When the (010) surface of Sr2TiO4 (Pnma) is calculated with DFT (r2SCAN), the ionization energy is 4.26 eV.

We ran r²SCAN+rVV10 on the (001) surface of Pb2CdO2Cl2 (C2/m) and found that its ionization energy is 6.05 eV.

When a (10-11)-oriented surface of α-quartz BeF2 is calculated with DFT (r2SCAN), the ionization energy is 9.34 eV.

We ran r²SCAN+rVV10 on a (100)-oriented surface of Bi2 Cl2 F2 O1 (P-1) and found that its ionization energy is 7.67 eV.

When a (001)-oriented surface of Bi1 Cl1 Mg1 O2 (P21/m) is calculated with r²SCAN+rVV10, the ionization energy is 7.32 eV.

When the (001) surface of α-ZrNI (Pmmn) is calculated with r²SCAN+D4, the ionization energy is 6.15 eV.

We ran r²SCAN+rVV10 on a (001)-oriented surface of Bi3 Cl2 F3 O2 (P-1) and found that its ionization energy is 7.52 eV.

When a (100)-oriented surface of Bi2 Cl2 O4 Si1 (C2/c) is calculated with r²SCAN+rVV10, the ionization energy is 7.90 eV.